orthorhombic LaLuTa$_2$N$_4$O$_2$ (Fmm2, No. 42) | mBEEF | effective mass of electrons: 0.46 mₑ